[r2SCAN+SOC] Mo3Ta (Fm-3m), (110) surface plane, film thickness 13.4 Å (remark: doubtful): electronic density of states near the Fermi level (within about 0.2 eV) = 0.621 states/eV per atom
[r2SCAN+rVV10] GaZn8Ag2 (C2/m), (001) surface plane, film thickness 6.3 Å (remark: doubtful): electronic density of states near the Fermi level (within about 0.2 eV) = 0.248 states/eV per atom
[r2SCAN+SOC] ZnPtRhTi (I-4m2), (100) surface plane, film thickness 4.0 Å: electronic density of states near the Fermi level (within about 0.2 eV) = 0.691 states/eV per atom
[DFT (PBEsol)] In3Pt2Y2 (C2/m): electronic density of states near the Fermi level (within about 0.2 eV) = 0.690 states/eV per atom